Computed values

compound; space group; case; functional; result
khatyrkite (Al₂Cu); -; Ta substitutional on Cu, 6.25% Ta; PBEsol; electronic DOS in a window of about ±0.4 eV centered on the Fermi energy 0.364 states/eV per atom
TiSTe; R3̄m; sheet, 3 layers; HSE06+D3(BJ); electronic DOS in a window of about ±0.2 eV centered on the Fermi energy 0.248 states/eV per atom